Calculated properties

Fe3NiSb12 in R-3, No. 148 was studied in r2SCAN, where its volume equals 23.9 Å³ per atom. Ba2EuNbO6 in C2/c, No. 15 was studied in r2SCAN, where its volume equals 15.5 Å³ per atom. RbCuAuBr6 in P1, No. 1 was studied in r²SCAN+rVV10, where its volume equals 31.4 Å³ per atom. YScAgAu in F-43m, No. 216 was studied in r2SCAN, where its volume equals 21.5 Å³ per atom. Within r2SCAN, La2CuAgAs2O2 in P-4m2 is found to have a volume of 18.9 Å³ per atom. MnGa2Br6 in C2/c, No. 15 was studied in r²SCAN+U+rVV10, where its volume equals 29.9 Å³ per atom. BaNiIrGa in R3m was studied in r2SCAN, where its volume equals 22.3 Å³ per atom. La10Tc2Br15 in P-1, No. 2 was studied in r²SCAN+rVV10, where its volume equals 35.2 Å³ per atom. C10H12CuN2O8S2 in P21/c, No. 14 was studied in r²SCAN+rVV10, where its volume equals 9.7 Å³ per atom. SrGa in P-1, No. 2 was studied in r2SCAN, where its volume equals 29.4 Å³ per atom. CaSc3Pd4 in P4/mmm, No. 123 was studied in r2SCAN, where its volume equals 18.8 Å³ per atom. Within r²SCAN+rVV10, Na2PdTe2 in Cmc21, No. 36 is found to have a volume of 26.8 Å³ per atom. PuIF in P4/nmm, No. 129 was studied in r²SCAN+rVV10, where its volume equals 23.9 Å³ per atom. FeRh2Pt9 in P4/mmm, No. 123 was studied in r2SCAN, where its volume equals 14.8 Å³ per atom. Co2Ni2Pt in C2/m, No. 12 was studied in r2SCAN, where its volume equals 11.7 Å³ per atom. Within r2SCAN, HfZr2Pd4As4 in Pm is found to have a volume of 18.1 Å³ per atom.